Calculated properties

Crystal, Symmetry, Case, Functional, Remark, Result
Ga1 In1 O4 Zn1, "P2/m, monoclinic", "Ga-site Re, Ga and Zn ordered in rows, charge +3, spin 1/2, about Cs symmetry, nucleus: O with 1 Re at 1.87 Å and 3 In at 2.34 to 2.38 Å, 1.87 Å from the atom with the most spin", r2SCAN on HSE06 geometries, -, quadrupole coupling eQVzz/h of ¹⁷O 2.41 MHz; net spin on the atom (in its Voronoi cell) 0.084 electrons
amorphous indium-zinc oxide (2:1 In:Zn), -, "In atom (bonded to 5 O at 2.12 to 2.20 Å), defect-free, quenched sample 1", r²SCAN, "such values missed their lab check, which had only other elements; a learned potential made the glass", quadrupole coupling C_Q of ¹¹⁵In 232 MHz; field-gradient asymmetry η 0.83
the reaction Al(N(CH3)2)2* + TiCpCl3* → Al(N(CH3)2)2Cl* + TiCpCl2* on Al-terminated Al3Ti(110), -, -, rev-vdW-DF2, this method missed its lab check, activation barrier from the separately adsorbed reactants 0.01 eV
anatase TiO2 supercell of 16 formula units with 1 Ga and 1 Ta substituting for Ti, -, "lowest arrangement found, stress-free, space group Pmm2, the ideal anatase cell's axes a ≤ b, single domain at 0 K and fixed strain", LDA, the same calculation in r2SCAN+rVV10 missed its lab check, permittivity between fields of ±1 MV/cm (along a) 48.2; polarization induced by 1 MV/cm (along a) 4.18 μC/cm²; energy density stored at 1 MV/cm (along a) 2.09 J/cm³
O_i in a-In-Ga-O (In:Ga = 1:5), -, "at a site where it rests at charge 0 as a peroxide ion, with O bonded to Ga at 2.00 Å, Ga at 2.02 Å, and O bonded to Ga at 1.86 Å, In at 2.52 Å, Fermi level at the conduction band minimum, against ½O2", DD-PBE0, "a learned potential made the glass; not checked against measurements, and a related check on crystals missed; one site in one model", formation energy (charge 0) 0.93 eV; formation energy (charge -2) -2.43 eV
the reaction Al(CH3)2F* → Al(CH3)F* + CH3* on Al-terminated RuAl(100), -, -, rev-vdW-DF2, the saddle has no imaginary mode on a rigid slab, Al-C distance in the transition state (breaking bond) 2.72 Å; net Bader charge on the adsorbate in the transition state -0.50 e; zero-point correction to the forward barrier -0.01 eV
bixbyite In2O3, Ia-3, "Li on In's site, charge -1, spin 1/2, on the In site with 6 O at a mean 2.19 Å, about C1 symmetry, nucleus: O with 4 In at 2.16 to 2.28 Å, 2.64 Å from the atom with the most spin", r2SCAN on HSE06 geometries, this charge is never the stable one; in a test radical the isotropic part was over 25% off the all-electron value, isotropic ¹⁷O hyperfine coupling a -18.7 MHz; axial ¹⁷O hyperfine coupling b (A∥ = a + 2b) -19.4 MHz
"initially bare Cu(110), after adsorbing 1.4 S per nm²", -, 0.72 nm² cell, r2SCAN+rVV10, this method missed its lab check on level shifts, work function 4.75 eV; change in work function from the unmodified surface 0.20 eV
amorphous SiO2 with 4.1 OH per nm², -, "bis(ethylcyclopentadienyl)ruthenium adsorbed on a full inhibitor layer of methanesulfonic acid (bound by MeSO3H + OH* → CH3SO3* + H2O; 3.4 per nm²), 1.45 nm² cell", rev-vdW-DF2//r2SCAN+rVV10, not checked against measurements; one patch of a glass that a learned potential made; the slab has a lower form, molecular adsorption energy (negative if bound) -0.69 eV
sublimation of 2 mol of solid AlCl3 to 1 mol of gaseous Al2Cl6, -, "layered structure, space group C2/m, 2 formula units per primitive cell", rev-vdW-DF2, this method missed its lab check on differences between like compounds, change in zero-point energy on sublimation -4.2 kJ/mol
reaction AlH2(N(CH3)2)* → AlH(N(CH3)2)* + H* on Al-terminated θ-CuAl2(001), -, -, optB88-vdW//rev-vdW-DF2, the same calculation in rev-vdW-DF2 missed its lab check, activation barrier from the adsorbed reactant 0.82 eV; energy of the transition state relative to the gas-phase reactant -1.49 eV
"Si(001)-(2×1):H surface, apart from the reacting sites", -, "reaction PH3(g) → PH2* + H* (dissociative adsorption) at the two atoms of one dimer (bare Si and bare Si), 2.36 nm² cell", transition-state theory on HSE06-D3(BJ)//r2SCAN+rVV10 with a ωB97M-V cluster correction, r2SCAN+rVV10 missed its lab check on barriers, "log10 of the rate constant of crossing the barrier in s⁻¹ (from the adsorbed state, 800 °C) 8.8; log10 of the rate constant of crossing the barrier in s⁻¹ (from the adsorbed state, 1000 °C) 9.4"